Calculated properties

Ba₃ScMn₂O₉ (space group P-3m1, no. 164)
functional: HSE06
net magnetic moment: 0.07 μB per atom

α-MnMoO4-type CrVO4 (space group C2/m)
functional: PBEsol
net magnetic moment: 0.50 μB per atom

InMnVF6 (space group P-31c)
functional: WC
net magnetic moment: 0.78 μB per atom

MnRu (space group Imma)
functional: r2SCAN
net magnetic moment: 1.82 μB per atom